{"compound": "anatase titanium dioxide", "space_group": "I4_1/amd, No. 141", "system": "Fe_{Ti}, charge -2, spin 2, about D2d symmetry, nucleus: Ti with 6 O at 1.83 to 2.00 Å, 3.75 Å from the atom with the most spin, mean of 4 alike", "method": "DD-PBE0 on HSE06 geometries", "remark": "not checked against measurements", "quadrupole coupling eQVzz/h of ⁴⁷Ti [MHz]": -24.7}
{"compound": "tetragonal SrTiO3", "space_group": "I4/mcm", "system": "Al on Ti's site, charge 0, spin 1/2, about C1 symmetry, nucleus: Ti with 6 O at 1.82 to 2.16 Å, 2.16 Å from the atom with the most spin", "method": "DD-PBE0 on HSE06 geometries", "remark": "this charge is never the stable one; some of the distortion may be the host's own; the sign means little, as η is near 1", "quadrupole coupling eQVzz/h of ⁴⁷Ti [MHz]": 14.1}
{"compound": "β-silicon nitride", "system": "V_{N}–Ti_{Si} pair, charge 0, spin 1/2, on the N site with 3 Si at a mean 1.73 Å, about Cs symmetry, nucleus: Ti with 4 N at 1.91 to 2.75 Å, part of the defect and with the most spin", "method": "DD-PBE0 on HSE06 geometries", "remark": "not checked against measurements", "quadrupole coupling eQVzz/h of ⁴⁷Ti [MHz]": 24.0}